Computed values

Calculations on Sc incorporated on the Sn sublattice (ScSn) in rutile stannic oxide (space group P42/mnm, No. 136) (lowest-energy configuration for each charge state) with DD-r2SCAN (remark: not checked against measurements) yield a relaxation volume (charge 0) of 3.4 Å³. With HSE06, we obtain for the tetragonal P42/nmc phase of ZrO2 with Y (3.12% of cation sites) and Gd (3.12% of cation sites), charge-balanced by vacancies on 1.56% of the O sublattice (zero stress, one Zr30YGdO63 special quasirandom structure (SQS)) (remark: not checked against measurements) a mean optical permittivity of 4.68. Calculations on the reaction Pt(CH3)2(CO)2* → Pt(CH3)2(CO)* + CO* on Si-terminated PtSi(011) (axes b < a < c) precovered with 15.8 Si per nm² (simulation cell of 1.58 nm² in the surface plane) with rev-vdW-DF2 (remark: this method missed its lab check on clean surfaces' barriers; the surface itself rearranges; the search may have missed a lower arrangement of the layer) yield an activation barrier from the adsorbed reactant of 0.50 eV, an energy of the transition state relative to the gas-phase reactant of -0.59 eV and an energy of the transition state less that on the clean surface, both relative to the gas of 0.24 eV. Calculations on an ordered monolayer of the carboxylic acid C13H26O2 (R-COOH → RCOO* + ½ H2, R = dodecyl) on bare Mo2N(001) in its β phase (5.54 × 10¹⁴ molecules/cm², 1 per cell) with optB88-vdW on rev-vdW-DF2 geometries (remark: not checked against measurements; r2SCAN+rVV10's magnetism here may be an artefact; noisy by about 0.05 eV) yield a work function of the uncoated surface of 4.15 eV. Calculations on gaseous RuMeCl3 (name: trichloro(methyl)ruthenium) with G0W0@ωB97X-D3(BJ)//ωB97X-D3(BJ) (remark: not checked against measurements; a ground state's spin is unsure) yield a binding energy of occupied level 1 (counted from the highest, with levels of like energy grouped) of 9.5 eV, a binding energy of occupied level 2 (counted from the highest, with levels of like energy grouped) of 11.6 eV, a binding energy of occupied level 3 (counted from the highest, with levels of like energy grouped) of 11.9 eV, a binding energy of occupied level 4 (counted from the highest, with levels of like energy grouped) of 12.1 eV, a binding energy of occupied level 5 (counted from the highest, with levels of like energy grouped) of 12.7 eV and a binding energy of occupied level 6 (counted from the highest, with levels of like energy grouped) of 13.1 eV. With RPBE//r2SCAN+rVV10, we obtain for the reaction Zn(N2H4)2* + 2 F* → Zn vacancy + ZnF2(N2H4)2(g) at a top Zn atom (originally bonded to 5 F) on ZnF2(110) (1.65 nm² cell) (remark: not checked against measurements; a state may be metastable) a desorption energy of the etch product of 1.95 eV. Calculations on vanadium (V, which isn't a vacancy) on Ga's site in GaAlSb2 (space group P-4m2) (an ordered alloy) with HSE06 (remark: spin-orbit coupling matters here, and is left out; less sure for a partly filled d or f shell; this method missed its lab check) yield a transition level above valence band (0/-1) of 0.74 eV and a transition level below conduction band (0/-1) of 0.35 eV. Calculations on a Bi–Bi defect pair (BiSi–BiSi) in diamond cubic silicon (μ_tot(q = +2) = 0 μB, μ_tot(q = +1) = 1 μB) with HSE06 (remark: one charge is never the lowest (negative U); the pair isn't bound at some charges; depends on the cell's size; such barriers missed their lab check, and real ones can be far lower) yield a Marcus capture barrier (electron capture at charge +2) of 1.93 eV. Calculations on a Sc–B defect pair (ScSi–BSi) in 4H-silicon carbide (space group P63mc, No. 186) (4H polytype, charge 0, C1 symmetry, local vibrational mode: the highest of 3, mainly a stretch of C-B) with r2SCAN (remark: may lie within the host's longitudinal optical band) yield an isotope shift of the harmonic wavenumber (¹⁰B in place of ¹¹B at the defect's B) of 19.3 cm-1. With DD-PBE0 on r2SCAN geometries, we obtain for an extra La atom in amorphous CaMgSi2O6 (Fermi level at mid-gap) (remark: not checked against measurements; a learned potential made the glass) a most stable charge state of 3 e. Calculations on initially bare Ag(111), after adsorbing 20.8 F per nm² (0.86 nm² cell) with r2SCAN+rVV10 (remark: a rebuilt layer, which a real surface needn't reach) yield a number of broken back bonds in the cell of 72. With r2SCAN+rVV10//rev-vdW-DF2, we obtain for the reaction Si2H6* → 2 SiH3* on Co/Si-terminated CoSi(100) precovered with 1.9 (Cp) per nm² (simulation cell of 1.56 nm² in the surface plane) (remark: not checked against measurements; it may split as it lands; the slab's lower magnetic state isn't used) a reaction energy (each species adsorbed separately) of -0.42 eV. Calculations on an In atom (bonded to 6 O at 2.13 to 2.36 Å) in a-In–Ga–Zn–O with cation ratio In:Ga:Zn = 2:1:3 (quenched sample no. 3, free of defects) with LAK on r2SCAN geometries (remark: such values missed their lab check, which had only other elements; a learned potential made the glass; the sign means little, as η is near 1) yield a quadrupole coupling C_Q of ¹¹⁵In of 115 MHz. With r2SCAN, we obtain for BP (boron phosphide) (space group F-43m, No. 216) (stretched along [100], otherwise unconstrained) a volume change (at 15% tensile strain) of 12.1 %, a volume change (at 17.5% tensile strain) of 14.6 %, a volume change (at 20% tensile strain) of 17.3 %, a volume change (at 22.5% tensile strain) of 20.0 %, a volume change (at 25% tensile strain) of 23.0 % and a volume change (at 27.5% tensile strain) of 26.1 %. Calculations on the aqueous Sn(OH)2F-OSn(OH)3 + H2O2 reaction (Sn–O cleaved, etchant O–O bond preserved, SnO2 cluster model) (plus 3 explicit H2O, etchant conc. 1 M, route beginning with attachment of the incoming group to the metal) with ωB97M-V/C-PCM//B3LYP-D4 (remark: this method missed its lab check; the metal has fewer neighbors than in many solids, so may react far more easily than its film; the metal may hold too few waters; ωB97M-V's barriers on metals are below measured ones; forms with a further bridge, which can be much lower, were left out) yield a Gibbs energy barrier at 25 °C (largest rise from the reactants or any minimum reached first) of 58.6 kJ/mol and a log10 of the Eyring rate per bond in s⁻¹ (25 °C, 1 mol/L of etchant) of 2.5. With r2SCAN, we obtain for a Ga atom (bonded to 4 O; to 5 O without the defect; 2.50 Å from the defect) at an O vacancy holding one H (charge +1; as H on metal; the missing O was bonded to 3 Ga; nearest metals Ga at 1.8 Å, Ga at 1.9 Å, Ga at 2.5 Å, Zn at 3.4 Å and Zn at 3.6 Å) in amorphous gallium-zinc oxide (1:2 Ga:Zn) (remark: not checked against measurements; a learned potential made the glass; includes a lasting rearrangement of the glass; without the cell's charged background, about 0.2 eV higher per unit of positive charge; with the core hole its sign may differ) an initial-state Ga 1s binding-energy shift (relative to its element's mean in the defect-free film) of 0.26 eV and an initial-state Ga 1s binding-energy shift (relative to the same atom without the defect) of -0.18 eV. Calculations on Cr on Ge's site in rutile GeO2 (space group P42/mnm) (charge 0, spin 1, about D2h symmetry, nucleus: Ge with 6 O at 1.86 to 1.91 Å, 2.87 Å from the atom with the most spin, mean of 2 alike) with PBEsol on HSE06 geometries (remark: the isotropic part lacks core polarization) yield an isotropic ⁷³Ge hyperfine coupling a of -15.9 MHz and an axial ⁷³Ge hyperfine coupling b (A∥ = a + 2b) of -0.32 MHz. With r2SCAN with half a core hole, we obtain for an O atom (neighbours Ga at 1.85 Å (which has 4 O), Ga at 1.90 Å (5 O), In at 2.10 Å (6 O); 2.37 Å from the defect) at an O vacancy (charge +2; the missing O was bonded to 1 In and 2 Ga; nearest metals In at 2.3 Å, Ga at 2.5 Å, Ga at 2.9 Å, Ga at 3.1 Å and Ga at 3.3 Å) in amorphous indium-gallium oxide (1:5 In:Ga) (broadening of 1 eV, energy axis shifted so the ZnO peak matches experiment) (remark: such values missed their lab check; a learned potential made the glass; includes a lasting rearrangement of the glass) an onset of the O K-edge absorption (where the cross-section reaches 0.25 Mb) of 532.03 eV, a centroid of the O K-edge absorption (over 528 to 548 eV) of 539.43 eV, a peak energy of the O K-edge absorption (1st of 5 peaks) of 533.6 eV, a peak energy of the O K-edge absorption (2nd of 5 peaks) of 534.9 eV, a peak energy of the O K-edge absorption (3rd of 5 peaks) of 537.4 eV and a peak energy of the O K-edge absorption (4th of 5 peaks) of 541.1 eV. With r2SCAN+rVV10, we obtain for the removal of one surface atom as NH3(g) on AlN(0001) surface precovered with 3/4 ML OH and 1/4 ML H2O atop Al, with 4.0 HF per nm² then adsorbed (lateral cell area of 1.00 nm²) (remark: not checked against measurements; a rebuilt layer, which a real surface needn't reach; an upper bound; the polar slab has an unscreened field; the starting surface has a lower form) a removal energy (at the easiest site found, with any ligands taken from the surface) of 2.27 eV. Calculations on W incorporated on the In sublattice (WIn) in w-indium(III) nitride (net charge +3 e) with r2SCAN yield a distance from W to N (the 4 nearest N) of 1.90 Å and a stretching force constant between W and N (the 4 nearest N) of 19.9 eV/Å². Calculations on an O atom (of a hydroxyl; neighbours In at 2.24 Å (which has 6 O), In at 2.27 Å (6 O), In at 2.33 Å (6 O); H at 1.007 Å; 1.01 Å from the defect) at interstitial H (charge +1; as a hydroxyl; nearest metals Zn at 2.2 Å, In at 2.5 Å, In at 2.5 Å, Zn at 2.7 Å and In at 2.8 Å) in amorphous indium-zinc oxide (5:1 In:Zn) with r2SCAN with half a core hole (remark: such values missed their lab check; a learned potential made the glass) yield a shift of the onset of the O K-edge absorption (relative to the same atom without the defect) of 2.08 eV and a shift of the centroid of the O K-edge absorption (relative to the same atom without the defect) of 1.94 eV. Calculations on a C atom (in CF; bonded to F, and to 2 Si and 2 Ti of the surface) of reacted CF2 (split into CF (on Si and Ti) and F (on Ti)) on clean C54 TiSi2(001) surface (surface concentration Γ = 0.64 nm⁻²) with r2SCAN on r2SCAN+rVV10 geometries (remark: the thin slab distorts; the surface is metastable, as it has a lower form; other products may be lower) yield a Bader charge of C (ground state) of -1.28 e, a Bader charge of C (with the core hole, counting its charge) of -1.28 e and an adsorbate's gain of Bader electrons with the core hole (which overstates the charge transfer) of 0.73. Calculations on an O atom (bonded to 1 In, 2 Ga and 1 Zn; to 1 In, 1 Ga and 1 Zn without the defect; 3.24 Å from the defect) at interstitial H (charge -1; as a hydroxyl; nearest metals Ga at 2.5 Å, Zn at 2.5 Å, Zn at 2.6 Å, Ga at 2.7 Å and In at 2.9 Å) in a-In–Ga–Zn–O with cation ratio In:Ga:Zn = 1:3:2 with r2SCAN (remark: such values missed their lab check; a learned potential made the glass; metals trap two of the electrons, and in HSE06 such forms are almost never as stable as charge +1; includes a lasting rearrangement of the glass; the sign means little, as η is near 1) yield a quadrupole coupling C_Q of ¹⁷O of -1.75 MHz and a field-gradient asymmetry η of 0.97. With harmonic transition-state theory on rev-vdW-DF2, we obtain for Al(N(CH3)2)3* + Ti(CH3)Cl3* → Al(N(CH3)2)3Cl* + Ti(CH3)Cl2* on the Al-terminated Al3Ti(110) surface (remark: this method missed its lab check on barriers) a log10 of the forward rate constant in s⁻¹ (200 °C, per site at unit coverages) of -0.8, a log10 of the forward rate constant in s⁻¹ (300 °C, per site at unit coverages) of 1.8, a log10 of the forward rate constant in s⁻¹ (400 °C, per site at unit coverages) of 3.5 and a log10 of the backward rate constant in s⁻¹ (300 °C, per site at unit coverages) of 7.2. Calculations on an O atom (neighbours Ga at 1.84 Å (which has 4 O), In at 2.09 Å (4 O), In at 2.17 Å (5 O); 3.3 Å from the defect) at an O vacancy holding one H (charge 0; as H on metal; the missing O was bonded to 2 In, 1 Ga and 1 Zn; nearest metals In at 2.1 Å, Zn at 2.2 Å, In at 2.3 Å, Ga at 3.2 Å and Ga at 3.4 Å) in melt-quenched amorphous InGaZnO4 (quench rate 270 K/ps) with HSE06 on r2SCAN geometries (remark: not checked against measurements; a learned potential made the glass; it may ionize in a larger cell; this form is never the stable one in HSE06) yield an isotropic ¹⁷O hyperfine coupling of -111 MHz, a principal ¹⁷O hyperfine value (smallest in size) of -95.0 MHz, a principal ¹⁷O hyperfine value (middle in size) of -96.0 MHz and a principal ¹⁷O hyperfine value (largest in size) of -140 MHz. Calculations on subsurface interstitial N under the Si-terminated IrSi(011) surface (axes b < a < c, the most weakly bound atom of an adsorbed layer of 5.1 N atoms/nm² (4 per cell), with the others left on the surface, most stable site 2.15 to 4.3 Å deep) with rev-vdW-DF2 (remark: this method missed its lab check on pure metals; the layer reconstructs the surface, and other reconstructions may be lower; a whole plane shifted sideways, so it may depend on the slab's size; reference state: metastable, as a structure with two adatoms bonded lies lower) yield an energy relative to N on the surface of 0.77 eV. With RPBE//rev-vdW-DF2, we obtain for AlCl3 adsorbed on Al-terminated θ-CuAl2(001) precovered with 2.2 acac per nm² (1.83 nm² cell, acac: acetylacetonate) (remark: the same calculation in rev-vdW-DF2 missed its lab check on clean surfaces; the surface itself rearranges; the layer rearranges into a lower form than its reference; the clean surface's cell may differ in width) a change in adsorption energy from the clean surface (positive if weaker) of 0.63 eV. Calculations on atomic Cl adsorbed on Ni-terminated δ-Ni2Si(100) (axes b < a < c) precovered with 2.9 PF3 per nm² (1.05 nm² cell) with rev-vdW-DF2 (remark: this method missed its lab check on clean surfaces) yield an adsorption energy (negative if bound) of -3.48 eV and a change in adsorption energy from the clean surface (positive if weaker) of 0.09 eV. Calculations on an O atom (bonded to 2 In, 1 Ga and 1 Zn; 3.89 Å from the defect) at an O vacancy (charge +2; the missing O was bonded to 2 In, 1 Ga and 1 Zn; nearest metals Ga at 2.0 Å, In at 2.1 Å, Zn at 2.2 Å, In at 2.2 Å and In at 3.4 Å) in a-In–Ga–Zn–O with cation ratio In:Ga:Zn = 3:2:1 with r2SCAN (remark: not checked against measurements; a learned potential made the glass; without the cell's charged background, about 0.2 eV higher per unit of positive charge; with the core hole its sign may differ) yield an initial-state O 1s binding-energy shift (relative to its element's mean in the defect-free film) of 0.51 eV and an initial-state O 1s binding-energy shift (relative to the same atom without the defect) of 0.29 eV. With DD-PBE0 on HSE06 geometries, we obtain for Pd incorporated on the Hf sublattice (PdHf) in m-hafnia (charge +2, spin 1, about C1 symmetry, nucleus: Hf with 7 O at 2.02 to 2.29 Å, 2.29 Å from the atom with the most spin) (remark: hardly checked against measurements for such a metal; the isotropic part lacks core polarization) an isotropic ¹⁷⁷Hf hyperfine coupling a of -13.8 MHz and an axial ¹⁷⁷Hf hyperfine coupling b (A∥ = a + 2b) of -0.45 MHz. With r2SCAN, we obtain for an O atom (bonded to 4 In; 3.95 Å from the defect) at interstitial H (charge -1; as H on metal; nearest metals In at 1.8 Å, Zn at 2.7 Å, In at 2.9 Å, In at 3.3 Å and Ga at 3.3 Å) in amorphous In-Ga-Zn oxide (In:Ga:Zn = 10:1:1) (remark: such values missed their lab check; a learned potential made the glass; the structure isn't a minimum in HSE06; usually not the lowest form at this charge) a quadrupole coupling C_Q of ¹⁷O of -1.29 MHz and a field-gradient asymmetry η of 0.76. Calculations on antipolar orthorhombic Hf0.5Zr0.5O2 (Pbca) with 6.25% of the cations replaced by Al and 3.12% of the anions by H (zero stress, one Hf15Zr15Al2O62H2 special quasirandom structure (SQS)) with LDA (remark: not checked against measurements) yield a shortest edge of the pseudocubic cell of 4.949 Å, a middle edge of the pseudocubic cell of 4.980 Å and a longest edge of the pseudocubic cell of 5.161 Å.